Calculated properties

Task: estimate the r2SCAN result for TiAgZn₂ [Fm-3m].
Answer: average net Bader charge per Ti atom 1.23 e, average net Bader charge per Ag atom -0.63 e and average net Bader charge per Zn atom -0.30 e

Q: What does r2SCAN give for La3Ag3Ga8 [Immm]?
A: The average interband ε₂ between 800 and 2500 nm is 41.

Task: estimate the r²SCAN+U+rVV10 result for RbSrMnBr₅ [C2/c].
Answer: electron DOS mass m_de 0.24 m_0, N_c at room temperature 2.9e+18 cm^-3, energy of the next same-spin conduction band above the lowest conduction band 1.23 eV, E_CBM(opposite spin) − E_CBM 0.33 eV, hole effective mass m_h* 2.7 m_0 and hole DOS mass m_dh 1.6 m_0

Q: What does r2SCAN give for CrRh₇ [Fm-3m]?
A: The number of 3d electrons per chromium atom in filled states is 4.8, the centroid of the occupied Cr 3d PDOS (E_F = 0) is -2.40 eV, the number of 4d electrons per rhodium atom in filled states is 8.2 and the centroid of the occupied Rh 4d PDOS (E_F = 0) is -3.11 eV.